DFT results

When the (110) surface of SrHOI in Pnma (9.2 Å film) is calculated with HISS, the theoretical smallest direct gap is 4.848 eV.

When the (11-20) surface of Ga2PSb in P3m1 (8.1 Å film) is calculated with DFT-PBEsol, the theoretical smallest direct gap is 1.221 eV.